r²SCAN+rVV10 run on Au2SrTe2 (I41/amd) finished: electron effective mass m* = 0.30 m_0
DFT-r2SCAN run on LiCuVO4 (Imma) finished: electron effective mass m* = 10.00 m_0
r²SCAN+rVV10 run on Rb3Sb2Br9 (P-3m1) finished: electron effective mass m* = 0.41 m_0
DFT-r2SCAN run on WCsO2F3 (Imma) finished: electron effective mass m* = 3.70 m_0